Simulation summary

| compound | space group | system | method | formation energy [eV] |
|---|---|---|---|---|
| Pb₂CdSe₃ | P3̄m1 | neutral Se-site vacancy (V_Se) (next to 6 Pb), 24 atoms per supercell, pure elements as reference | r²SCAN | 2.46 |
| SrRu2SiP | I4mm | neutral Sr vacancy, 25-atom cell, from the pure elements | PBEsol | 3.83 |